First-principles data

With an independent-particle absorption spectrum with spin-orbit coupling (PBE, with HSE06's shift), we obtain for Pb2OF2 (Pnma) (gap: HSE06, wavelength: 589, thickness: 500) a calculated absorption onset relative to the band gap with spin–orbit coupling of 0.03 eV, a polarization anisotropy of the absorption onset with spin-orbit coupling of 0.67 eV, an α_SOC(589 nm) of 0.00 per μm, a maximum theoretical photovoltaic efficiency of a 500 nm thick absorber layer including spin-orbit coupling of 0.4 %, a refractive index n at 589 nm (with SOC) of 2.20 and a double refraction at a wavelength of 589 nm with spin-orbit effects included of 0.107.